compound, space group, case, theory, remark, electron affinity [eV], experiment
tetragonal K2NaNbO4, No. 82, "(100) facet, 14.3 Å thick film", BEEF-vdW, -, 2.8, -
orthorhombic Li2S, No. 62, "(010) facet, 9.4 Å thick film", HISS, -, 1.5, -
monoclinic Ca2ZnNAs, No. 11, "(010) facet, 7.6 Å thick film", DFT-HSE06, -, 2.5, -
monoclinic Nb2Sn3S6Se4, No. 8, "nanosheet, 2L", TASK, doubtful, 5.4, -
stannite-type Cu2HgSiTe4, -, "(100) facet, 9.1 Å thick film", HSE12, -, 4.7, -
orthorhombic Sn2Ge3SeTe4, No. 44, "(100) facet, 4.2 Å thick film", DFT-HSE06, -, 3.9, -
monoclinic KTaO3, No. 15, "(110) facet, 7.8 Å thick film", DFT-HSE06, -, 1.1, -
alpha-UO3, No. 164, "(10-10) facet, 16.3 Å thick film", r²SCAN+D3(BJ), -, 5.7, -
CsCNSe, Pnma, "(010) surface, 15.9 Å film", HSE12, -, 0.9, -
monoclinic Ag2HgSnS3Te, No. 8, "(010) facet, 16.3 Å thick film", BEEF-vdW, -, 5.4, -
hexagonal ZnTe, No. 181, "(11-20) facet, 9.2 Å thick film", HISS, -, 3.9, ZnTe (F-43m): electron affinity 3.5 eV (approximate value)
monoclinic AuSbTe, No. 15, "(110) facet, 4.2 Å thick film", DFT-PBEsol, -, 3.8, -